Computed values

uncovered (110) face of tungsten, C atom (in CH3O; bonded to 3 H and O) of reacted Si(nPr)(OMe)3 (split into C5H13O2Si (on W) and CH3O (on W)), adsorbed at a surface density of 0.67 × 10¹⁴ per cm² | PBEsol ΔSCF on r²SCAN+rVV10 geometries (remark: its lab check passed, but had no case like this; other products may be lower) | C 1s core-level binding energy relative to EF (calibrated against one experimental peak) 285.92 eV
zinc-blende GaAs in F-43m, No. 216, complex formed by hydrogen at an interstitial site and a sulfur atom occupying an arsenic lattice site, charge +1, spin 1/2, about C3v symmetry, nucleus: Ga with 4 As at 2.44 to 2.45 Å, 6.78 Å from the atom with the most spin, mean of 3 alike | PBEsol on HSE06 geometries (remark: this charge is never the stable one; the isotropic part lacks core polarization) | gallium-69 contact hyperfine constant 46.7 MHz | b(⁶⁹Ga) (axial hf term, A∥ = a + 2b) 3.89 MHz
Si2Cl6 on Mo3Si(110) with Si termination and an F precoverage of 14.8 per nm², in-plane cell area 1.35 nm² | rev-vdW-DF2 (remark: the surface itself rearranges; the layer rearranges into a lower form than its reference; may include a further rebuilding of the surface) | q_ads (Bader) 0.04 e | work function shift upon adsorption -0.03 eV | harmonic ν_max of the adsorbate 594 cm⁻¹
amorphous Ga2O3, Ga atom (bonded to 4 O; 3.05 Å from the defect) at an O vacancy holding one H (charge -1; as H on metal; the missing O was bonded to 3 Ga; nearest metals Ga at 1.7 Å, Ga at 1.7 Å, Ga at 2.0 Å, Ga at 3.3 Å and Ga at 3.3 Å) | HSE06 on r²SCAN geometries (remark: such values missed their lab check; a learned potential made the glass; metals trap two of the electrons; the sign means little, as η is near 1) | ⁷¹Ga C_Q -21.8 MHz
Al2Pt in Fm-3m, No. 225, vacancy-assisted rhenium migration, substituting for Al, as a complex with a vacant Al site | DFT (r2SCAN) (remark: not checked against measurements; a structure wasn't relaxed in its final electronic state; activation energies built on it missed their lab check) | migration barrier in all three dimensions 2.30 eV | highest saddle-point energy for solute jumps, relative to the most stable solute–vacancy pair 2.30 eV
hydroxylated (101) face of α-cristobalite SiO2 with 4.9 OH nm⁻² present as single silanols, band of the symmetric C-H stretch of CH3 bonded to C (3 modes per cell) at the reacting site after the step O-HfCl3* + tBuOH → O-HfCl2(OtBu)* + HCl (earlier: HfCl4 binds at O-H and loses Cl as HCl), in-plane cell area of 1.6 nm² | r²SCAN+rVV10 (remark: not checked against measurements; the product may have lower forms) | IIR per cell (E ⊥ surface) 4.1 km/mol
monoclinic ZrO2 in P21/c, C on O's site next to Y on Zr's site, in its lowest form at each charge | hybrid DFT (HSE06) (remark: the supercell may bias an open shell's anisotropy; not checked against measurements) | (+3/+2) charge transition level above the VBM at -1.5% hydrostatic volume change 2.831 eV | ε(+3/+2) − E_VBM at -2% biaxial (001) strain 3.264 eV | ε(+3/+2) − E_VBM at +2% biaxial (001) strain 2.931 eV | CTL (+3/+2) referenced to the valence band edge at -1% strain, uniaxial loading along [100] 2.970 eV | CTL (+3/+2) referenced to the valence band edge at +1% strain, uniaxial loading along [100] 3.077 eV
gas-phase proton-transfer reaction SnH3(CH3) + H2 → SnH4 + CH4 | ωB97X-D3(BJ) | d(Sn-C) for the reacting bond of reactant 1 2.13 Å | Sn–C Mayer bond order in the first reactant (reacting bond) 1.04 | Sn partial charge in the first reactant (Hirshfeld scheme) 0.39 e | reacting H–H bond distance in reactant 2 0.76 Å | MBO of the reacting H–H bond in reactant 2 1.00